zirconium titanium tantalum silicide ZrTiTa2Si2 (I4mm); optB86b-vdW (remark: doubtful: it includes the strain energy of another functional's geometry); ΔE_mix vs. I4/mmm ZrTaSi and I4/mmm TiTaSi: 16.14 meV atom⁻¹